## In-Ga-Zn oxide (amorphous, 5:1:3 metal atomic ratio), O atom (bonded to 3 In and 1 Zn; 3.83 Å from the defect) at an O vacancy (charge +2; the missing O was bonded to 2 In and 1 Zn; nearest metals Zn at 2.0 Å, In at 2.4 Å, In at 2.5 Å, In at 3.4 Å and In at 3.5 Å)
r²SCAN results
remark: such values missed their lab check; a learned potential made the glass
oxygen-17 quadrupolar coupling C_Q: -1.63 MHz
η_Q: 0.66

## 4H-SiC [P63mc], Ta in an interstitial position (Ta_i), net spin 0 μB at charge +3 and 1 μB at charge +2
r²SCAN results
remark: this method missed its lab check
trap level E_t − E_v (3+/2+): 0.67 eV
trap depth E_c − E_t (3+/2+): 1.94 eV

## LaPd [Cmcm]
TASK results
remark: not checked against measurements
G/A (ballistic) across (111): 0.672 ×10¹⁵ S/m²
average Sharvin conductance per unit area over all plane orientations: 0.623 ×10¹⁵ S/m²

## the gas-phase reaction GeH3(OMe) → GeH2 + MeOH
r2SCAN-D4//PBE0-D3(BJ) results
remark: not checked against measurements
ΔH‡ (298 K), one step: 214.1 kJ mol⁻¹

## polar orthorhombic (Pca21) Hf0.5Zr0.5O2 with S on 3.12% of the anion sites, stress-free, one quasi-random Hf16Zr16O62S2 cell, lowest unconstrained path found for polarization reversal in 32 formula units
HSE06 on r2SCAN+rVV10 geometries results
remark: not checked against measurements
ferroelectric switching energy barrier: 40.0 meV per formula unit

## wurtzite AlN with Zn on 6.25% of the cation sites and compensating vacancies on 2.08% of the N sites, stress-free, one quasi-random Al45Zn3N47 cell, single domain
r2SCAN+rVV10 results
e33 (clamped-ion): -0.41 C/m²
internal-strain term of e33: 1.97 C/m²
clamped-ion elastic modulus C33: 452 GPa

## reaction Ru(cymene)(chd)* → Ru(cyclo[C(CH(CH3)2)CHCHC(CH2)CHCH])(chd)* + H* on Ru(0001), chd: 1,3-cyclohexadiene, cymene: p-cymene
harmonic transition-state theory on optB88-vdW//rev-vdW-DF2 results
remark: the same calculation in rev-vdW-DF2 missed its lab check on barriers
log10 of the rate constant of the forward reaction in s⁻¹ at 200 °C: 9.7
log10 of the rate constant of the forward reaction in s⁻¹ at 300 °C: 10.3
log10 of the rate constant of the forward reaction in s⁻¹ at 400 °C: 10.7
lg(k_rev/s⁻¹) at 300 °C, site-normalised, unit coverages: -13.3
common logarithm of the reaction probability per molecule striking the surface from the gas at 300 °C: 0.0

## Al2O3 on In-terminated InAs(001), In atom (bonded to 1 H at 1.70 Å, 1 O at 2.13 Å and 2 As at 2.60 to 2.61 Å; 0.8 Å into the InAs from the interface) in a stack
PBEsol ΔSCF on HSE06 geometries results
remark: atoms' shifts narrowly missed their lab check; one small model of the interface
ΔBE(In 3d) vs. the InAs interior mean: -0.32 eV
initial-state (IS) term of the In 3d core-level shift (CLS) with the mean line inside the InAs set to zero: -0.62 eV
final-state (relaxation) component of the In 3d chemical shift referenced to the mean peak position inside the InAs: 0.30 eV

## monoclinic (P21/c) ZrO2 with Ce on 6.25% of the cation sites, clamped to the polar phase's (111) plane at +1% biaxial strain, in its own lowest orientation, one quasi-random Zr30Ce2O64 cell
r2SCAN+rVV10 results
remark: not checked against measurements
orientationally averaged static dielectric constant, clamped cell: 22.5
clamped out-of-plane static dielectric constant, long axis tilted ~55° and 2-fold axis ~55° from the film normal, the normal lying within the obtuse angle: 23.8
tr(ε_∞)/3: 5.19
minimum principal static dielectric constant (clamped, constant strain): 20.4
intermediate principal value of the clamped static dielectric tensor: 22.7
highest principal component of the static clamped-strain permittivity: 24.4

## adsorbed MoF4 on Si-terminated Mo3Si(110)
optB88-vdW//rev-vdW-DF2 results
remark: the same calculation in rev-vdW-DF2 missed its lab check; a bond is so stretched that an adsorbate may be little more than its pieces
E_ads (negative if bound): -3.36 eV
E_f [reference phases: Mo(s), HF(g), H2(g)]: -3.39 eV

## cubic SiC (3C, F-43m) with 3.7% of the carbon atoms replaced by arsenic (1.8×10²¹ cm⁻³), periodic array of neutral dopants, at the undoped r2SCAN lattice, no spin-orbit coupling
TASK on r2SCAN geometries results
remark: not checked against measurements
number of conduction electrons per impurity atom: 1

## reaction RhCp(CO)2* → Rh(cyclo[CCHCHCHCH])(CO)2* + H* on Rh(111)
optB88-vdW//rev-vdW-DF2 results
remark: the same calculation in rev-vdW-DF2 missed its lab check; it probably has a faster way to split
activation energy from the adsorbed reactant: 0.75 eV
apparent activation barrier, referenced to the gas-phase reactant: -2.43 eV

## H-covered Si(110), reaction BCl3(g) + H* → BCl2* + HCl(g) (exchange with a surface group; the two bonds swap partners) at a surface Si atom, 1.25 nm² cell
r2SCAN+rVV10 results
remark: not checked against measurements
transition-state energy relative to the adsorbed state: 1.92 eV
relative energy of the transition state (zero = separated reactants): 1.65 eV
reverse barrier from the adsorbed products: 0.95 eV
E_a,overall incl. desorption (largest energy increase from any state to a later one): 1.92 eV

## adsorbate-free MgO(100), reaction Mg* + 2 HCl(g) + 2 PMe3(g) → Mg vacancy holding 2 H + MgCl2(PMe3)2(g) at a top Mg atom (originally bonded to 5 O), 1.41 nm² cell
ωB97M-V//r2SCAN+rVV10 results
remark: not checked against measurements
overall energy of reaction per atom etched: -0.94 eV

## GaAs [F-43m], Ca_Ga at the (110) APB, after sliding sideways from the ideal structure, charge -1
HSE06 on r2SCAN geometries (VASP) results
remark: not checked against measurements; the reference site may not be converged
E_seg at the site nearest the fault plane, negative for binding: 0.920 eV
E_seg at the most stable site near the fault, negative for binding: -0.235 eV

## monoclinic HfO2, H-H pair (H_i–H_i), charge -1, spin 1/2, about Ci symmetry, nucleus: Hf with 7 O at 2.05 to 2.25 Å, 4.62 Å from the atom with the most spin, mean of 2 alike
r2SCAN on HSE06 geometries results
remark: hardly checked against measurements for such a metal; this charge is never the stable one; the orbital term is left out, and may be large; the isotropic part lacks core polarization
¹⁷⁷Hf isotropic hyperfine parameter a_iso: 8.92 MHz
¹⁷⁷Hf anisotropic hyperfine parameter b (A∥ = a + 2b): -0.29 MHz

## SiHCl(a) → SiCl(a) + H(a) on the Ni(111) facet
RPBE//rev-vdW-DF2 results
remark: not checked against measurements
reaction energy for separately adsorbed reactants and products: -0.75 eV

## Ge-doped polar orthorhombic Hf0.5Zr0.5O2 (Pca2₁) with Ge on 6.25% of cation sites, (001) film at -2% biaxial strain, one quasi-random Hf15Zr15Ge2O64 cell
LDA results
remark: not checked against measurements
orientationally averaged static dielectric constant, clamped cell: 22.0
out-of-plane static relative permittivity of the film, strain-clamped: 24.4
tr(ε_∞)/3: 5.31
static k value along the long a-axis at fixed strain: 18.4
clamped static relative permittivity along b: 23.0
static dielectric constant along the polar c axis at fixed strain: 24.4

## H-passivated Si(001)-(2×1) with one Ge atom immediately below the reaction site, reaction BH3(g) + H* → BH2* + H2(g) (exchange with a surface group; the two bonds swap partners) at a surface Si atom, 2.36 nm² cell
ωB97M-V//r2SCAN+rVV10 results
remark: not checked against measurements; other bonds change too
net reaction energy including product desorption, from separated reactants to separated products: 0.08 eV

## La on Al's site in a stack of amorphous Al2O3 between Ru(0001) electrodes, 2.8 Å from the electrode's outer plane at interface 1, at a site bonded to 3 O + 2 Ru, 10.5×10¹³ per cm²
HSE06 results
remark: one site in one model; the defect moves or rebonds away from this site; includes another atom's leaving its site; run without spin; a hybrid's energy for a metal is a doubtful reference; not checked against measurements
formation energy at the electrode's Fermi level (against double hcp La and fcc Al): -0.52 eV

## polar orthorhombic (Pca21) Hf0.5Zr0.5O2 with V on 6.25% of the cation sites and N on 3.12% of the anion sites, stress-free, one quasi-random Hf15Zr15V2O62N2 cell, uniform polarization reversal with oxygen crossing the cation planes, through Pbcm
r2SCAN+rVV10 results
remark: not checked against measurements
ferroelectric switching energy barrier: 135.4 meV per formula unit
energy offset of the reversed-polarization state from the starting state, without dopant migration: 1.3 meV per formula unit
spontaneous polarisation along c, taken as half the switched charge: 71.7 μC cm⁻²

## the aqueous equilibrium [Ag(H2O)5]⁺ + C2H3N3 ⇌ [Ag(C2H3N3)(H2O)2]⁺ + 3 H2O, ligand, in any protonation state: 1,2,4-triazole
ωB97M-V/SMD//B3LYP-D4 with no outer waters results
remark: this method missed its lab check; the method's mean absolute error on like measurements is 8.1 log units; a structure keeps a stray imaginary mode
log K for binding at 25 °C: 4.2
ΔG° of reaction at 25 °C: -24.1 kJ mol⁻¹

## free-standing ZrO2 slab (parent phase: polar orthorhombic Pca21, orientation: (001), cation layers: 6), polar axis c, with 2 H2O taken up on each face per 27 Å² cell, faces named by its polarization as cut
r2SCAN on r2SCAN+rVV10 geometries results
remark: not checked against measurements; the film left that phase as it relaxed, and what it became depends on the search
surface excess energy per unit area relative to the parent crystal and gaseous H2O at 0 K, averaged over both sides: -0.203 J/m²
energy with respect to the bulk monoclinic (P21/c) phase and isolated H2O at 0 K: -6.5 meV per cation

## the reaction CH3C(CH2)CH2* → tmm* + H* on Mo/N-terminated β-Mo2N(001), tmm: trimethylenemethane
r2SCAN+rVV10//rev-vdW-DF2 results
remark: the same calculation in rev-vdW-DF2 missed its lab check
activation energy from the adsorbed reactant: 0.35 eV

## gas-phase silylation Co(tmeda)Cl2 + Si2H6 → Co(tmeda)(SiH3)Cl + SiH3Cl, tmeda: tetramethylethylenediamine
ωB97X-D3(BJ) results
entropy change of the reaction at 298 K and 1 bar: 9.1 J/(mol K)
change in zero-point energy on reaction: -0.4 kJ mol⁻¹

## Zr_Hf defect in a free-standing 1T-HfS2 monolayer
HSE06 results
remark: the defect holds the carrier little better than the perfect sheet does; such values missed their lab check
trap level E_t − E_v (2+/0): -0.27 eV
trap depth E_c − E_t (2+/0): 2.45 eV
(+2/0) charge transition level relative to the vacuum level: -7.33 eV

## NiAl [Pm-3m], free-standing (111) slab, 0.74 nm thick,, 9 atomic layers, both faces Al-terminated, 300 K, current along [10-1], by projection on atomic spheres
r²SCAN results
proportion of the total ballistic conductance G_bal in atomic plane 1 from the top (a plane of aluminum): 3.6 %
proportion of the total ballistic conductance G_bal in atomic plane 2 from the top (a plane of nickel): 18.8 %
proportion of the total ballistic conductance G_bal in atomic plane 3 from the top (a plane of aluminum): 2.3 %
proportion of the total ballistic conductance G_bal in atomic plane 4 from the top (a plane of nickel): 24.4 %
proportion of the total ballistic conductance G_bal in atomic plane 5 from the top (a plane of aluminum): 1.8 %

## Hf(OEt)4 adsorbed on W(110), with half a layer of O in threefold hollows (2×1), coverage 0.59 per nm², intact
r2SCAN+rVV10 results
adsorbate net charge from Bader analysis: 0.12 e
adsorption-induced work function change: -0.86 eV

## atomic O on the Si-terminated C54-TiSi2(111) surface, axes a < b < c, the most weakly bound atom of an adsorbed layer of 4.4 O atoms/nm² (3 per cell), with the others left on the surface, most stable site
rev-vdW-DF2 results
remark: the clean surface is partly reconstructed
signed vertical distance of O above the clean slab's top atoms: -0.39 Å
O–Si nearest-neighbour distance: 1.70 Å
O–Ti nearest-neighbour distance: 1.99 Å
distance from O to its nearest O neighbor in the adlayer: 2.50 Å
Bader charge on O: -1.43 e

## free-standing Hf0.5Zr0.5O2 slab (parent phase: polar orthorhombic Pca21, orientation: (001), cation layers: 6), polar axis c, Hf and Zr in alternate planes, with 1 H2O taken up on each face per 26 Å² cell, faces named by its polarization as cut
LDA on r2SCAN+rVV10 geometries results
remark: the same calculation in r2SCAN+rVV10 missed its lab check; the film left that phase as it relaxed, and what it became depends on the search; rough, as the bare film leaves this phase
energy of adsorption on the initially bare film, per H2O (negative when energetically favoured): -2.267 eV

## CoSi2(111) without adsorbates, its outer trilayer consisting of one Co plane between two Si planes, Cl atom (bonded to Mo, and to Si of the surface) of intact adsorbed MoO2Cl2, coverage 0.91 per nm²
r2SCAN ΔSCF on r2SCAN+rVV10 geometries results
remark: its lab check passed, but had no case like this; partly dissociated, with a bond stretched by over 18%
E_B(Cl 2p3/2) (E_F = 0, calibrated to one experimental line): 198.39 eV

## amorphous In-Ga oxide (In:Ga = 1:1), O atom (neighbours Ga at 1.88 Å (which has 5 O), Ga at 2.05 Å (5 O), In at 2.10 Å (5 O), In at 2.37 Å (6 O)), defect-free, quenched sample 3
r2SCAN ΔSCF results
remark: not checked against measurements; a learned potential made the glass
O 1s chemical shift in binding energy, referenced to the average of all O sites in the defect-free film: 0.11 eV